First-principles data

At the G0W0@r²SCAN, with spin-orbit coupling where it matters, averaged at 300 K, over all directions level, orthorhombic HfO2 (space group Pbcn) (start: r²SCAN, carriers: holes) shows a mean hole mass by G0W0 of 3.10 mₑ.